## rearranged form of amorphous HfO2 with F, then modified (added HF: 0.8 per nm²), recoil ejection of H from the surface, T = 0 K, cell area A = 1.19 nm², E<sub>recoil</sub> = 7.959 eV, outward and ⊥ surface, H bound to 1 surface O, height −2.64 Å relative to the topmost atom, single trajectory
r2SCAN molecular dynamics results
remark: a learned potential made the glass
gain in potential energy (at 16.8 fs): 5.53 eV
gain in potential energy (at 23.24 fs): 5.85 eV
gain in potential energy (at 29.98 fs): 6.04 eV